First-principles data

| compound | system | method | remark | isotropic hyperfine interaction with the indium-115 nucleus [MHz] | A_min(¹¹⁵In) (hyperfine principal value of smallest magnitude) [MHz] | A_mid(¹¹⁵In) (hyperfine principal value of intermediate magnitude) [MHz] | principal value of A(¹¹⁵In) with the largest magnitude [MHz] |
|---|---|---|---|---|---|---|---|
| amorphous InGaZnO4 of low density (4.75 g/cm³) | In atom (neighbours O at 2.05, 2.11, 2.12, 2.16 and 2.23 Å; nearest metal In at 3.28 Å; 4.94 Å from the defect) at an O vacancy (charge +1; the missing O was bonded to 1 In and 2 Zn; nearest metals In at 1.9 Å, Zn at 2.4 Å, Zn at 2.7 Å, Ga at 3.2 Å and Ga at 3.4 Å) | HSE06 on r2SCAN geometries | not checked against measurements; a learned potential made the glass; this method's Ga and In couplings were 30 to 70% too small in two measured radicals; the isotropic part lacks core polarization; this form is never the stable one in HSE06 | 164 | 163 | 164 | 166 |